With AM05, we obtain for Ag3In (space group I4/mmm) an average DOS within approximately ±0.2 eV of the Fermi level of 0.278 states/eV per atom and a Fermi velocity averaged over the Fermi surface of 13.25 10⁵ m/s.
Calculations on W2NiAl3 (space group R-3m) (same cell size and shape as Ta2NiAl3) with MS-B86bl yield an average DOS within approximately ±0.2 eV of the Fermi level of 0.436 states/eV per atom.